We ran r2SCAN+rVV10 on the reaction MoOCl4 → MoOCl3* + Cl* on amorphous SiO2 bearing 4.1 fluorine atoms per square nanometer (cell footprint 1.45 nm²) (remark: one patch of a glass that a learned potential made; the slab has a lower form) and found that its Cl-Si distance of the bond formed in the reaction, in the product geometry is 2.04 Å.